Task: estimate the DFT (PBE) result for δ-tungsten mononitride (on the lattice of WC).
Answer: density of states within about 0.2 eV of the Fermi level 0.512 states/eV per atom and mean Fermi velocity 6.912 10⁵ m/s

Q: What does DFT (PBE) give for iron monosilicide (#198) (on the lattice of RuSi)?
A: The density of states within about 0.2 eV of the Fermi level is 0.867 states/eV per atom, the spin polarisation near the Fermi level is -76.51 % and the largest spin moment on one atom is 1.193 μB.

Q: What does DFT (PBEsol) give for CoPd2Au2Cu (Pm) (+2% biaxial strain in the (001) plane)?
A: The density of states within about 0.2 eV of the Fermi level is 1.018 states/eV per atom, the spin polarisation near the Fermi level is -65.86 % and the largest spin moment on one atom is 2.020 μB.

Q: What does DFT (PBE) give for VSn2S6 (P-3m1) (+2% biaxial strain in the (0001) plane)?
A: The density of states within about 0.2 eV of the Fermi level is 0.382 states/eV per atom, the spin polarisation near the Fermi level is 83.53 % and the largest spin moment on one atom is 1.287 μB.

Task: estimate the r2SCAN meta-GGA result for ordered PtGe0.5Si0.5 (#51) (+1% biaxial strain in the (001) plane).
Answer: density of states within about 0.2 eV of the Fermi level 0.173 states/eV per atom and mean in-plane stress, positive in tension 2.697 GPa

Task: estimate the DFT (PBEsol) result for Sn3Y (#225) (at 3 GPa).
Answer: density of states within about 0.2 eV of the Fermi level 0.702 states/eV per atom

Q: What does DFT (PBE) give for ReZrSnSe6 (#156)?
A: The density of states within about 0.2 eV of the Fermi level is 0.365 states/eV per atom, the spin polarisation near the Fermi level is 40.51 % and the largest spin moment on one atom is 1.092 μB.

Q: What does r2SCAN+rVV10 give for NbTa2N3 (#174) (remark: doubtful)?
A: The density of states within about 0.2 eV of the Fermi level is 0.091 states/eV per atom.

Task: estimate the WC result for beta-AuTi3.
Answer: density of states within about 0.2 eV of the Fermi level 0.971 states/eV per atom

Task: estimate the rev-vdW-DF2 result for AlWZr2N4 (#8) (remark: doubtful: the average over energy may be far from the value at the Fermi level itself, and can even change the other way).
Answer: density of states within about 0.2 eV of the Fermi level 0.307 states/eV per atom

Task: estimate the RPBE result for Sn2Au3Pd3 (#25) (at 12 GPa).
Answer: density of states within about 0.2 eV of the Fermi level 0.362 states/eV per atom

Task: estimate the DFT (PBEsol) result for Lu2Sc2Si3 (P-6m2) (at 4 GPa).
Answer: density of states within about 0.2 eV of the Fermi level 0.674 states/eV per atom

Task: estimate the DFT (PBE) result for BiRu3Hf3As2 (#143) (+1.5% biaxial strain in the (0001) plane).
Answer: density of states within about 0.2 eV of the Fermi level 0.552 states/eV per atom

Task: estimate the DFT (PBEsol) result for NiAs-type molybdenum mononitride (+1.5% biaxial strain in the (0001) plane).
Answer: density of states within about 0.2 eV of the Fermi level 0.461 states/eV per atom, mean Fermi velocity 6.904 10⁵ m/s, energy relative to the unstrained cell 8.978 meV/atom and mean in-plane stress, positive in tension 9.868 GPa

Task: estimate the LDA (VWN) result for Ir2N (#194).
Answer: density of states within about 0.2 eV of the Fermi level 0.935 states/eV per atom

Task: estimate the SCAN result for Sn4Cu2AuAg (#156).
Answer: density of states within about 0.2 eV of the Fermi level 0.334 states/eV per atom